DFT results

[a learned potential, on a structure that the potential relaxed and DFT didn't] monoclinic AgFeLiNbO₅ (C2, No. 5): V_MLIP (MLIP-relaxed geometry, not DFT-relaxed) = 12.08 Å^3/atom, MLFF formation energy E_form of the MLFF-optimised structure without DFT re-optimisation = -1.998 eV per atom, MLIP energy above competing phases (MLIP-relaxed structure, no DFT relaxation) = 72 meV/atom
[a learned potential, on a structure that the potential relaxed and DFT didn't] TaPtCu (Pnma): V_MLIP (MLIP-relaxed geometry, not DFT-relaxed) = 14.76 Å^3/atom, MLFF formation energy E_form of the MLFF-optimised structure without DFT re-optimisation = -0.401 eV per atom, MLIP energy above competing phases (MLIP-relaxed structure, no DFT relaxation) = 43 meV/atom
[a learned potential, on a structure that the potential relaxed and DFT didn't] tetragonal AsPdRh (P4/nmm, No. 129): V_MLIP (MLIP-relaxed geometry, not DFT-relaxed) = 15.15 Å^3/atom, MLFF formation energy E_form of the MLFF-optimised structure without DFT re-optimisation = -0.507 eV per atom, MLIP energy above competing phases (MLIP-relaxed structure, no DFT relaxation) = 19 meV/atom
[a learned potential, on a structure that the potential relaxed and DFT didn't] orthorhombic As₂Ge (Pbam, No. 55): V_MLIP (MLIP-relaxed geometry, not DFT-relaxed) = 23.30 Å^3/atom, MLFF formation energy E_form of the MLFF-optimised structure without DFT re-optimisation = -0.052 eV per atom, MLIP energy above competing phases (MLIP-relaxed structure, no DFT relaxation) = -18 meV/atom